compound & case & method & mean bond length from Ce to the ligand's phosphoryl O [Å] & mean bond length from Ce to water [Å] & number of hydrogen bonds donated to the outer waters & number of hydrogen bonds accepted from the outer waters \\
\hline
aqueous [Ce(H$_2$P$_2$O$_7$)(H$_2$O)$_7$]⁺ ion & capped square antiprismatic, doublet, ligand bound by 2 phosphoryl O, protonated at phosphoryl O ×2; ligand, in any protonation state: pyrophosphate & B3LYP-D4/C-PCM with 12 explicit outer waters & 2.556 & 2.637 & 10 & 7 \\